Calculated properties

When gaseous ZrCl4(CO) (name: carbonyltetrachlorozirconium) is calculated with CCSD(T)//ωB97X-D3(BJ) (remark: not checked against measurements), the vertical ionization energy is 11.62 eV, the adiabatic ionization potential is 10.65 eV, the EA_vert is 1.14 eV, the EA (adiabatic) is 1.91 eV and the vertical detachment energy (VDE) of the anion is 2.63 eV.
When gaseous Mn(O2CH)2 (name: bis(formato)manganese) is calculated with CCSD(T)//ωB97X-D3(BJ) (remark: not checked against measurements; spin-contaminated), the vertical ionization energy is 10.68 eV.